DFT results

| formula | space group | theory | static dielectric constant ε_0 |
|---|---|---|---|
| W2SSe3 | P3m1 | PBE+D3(BJ) | 13.0 |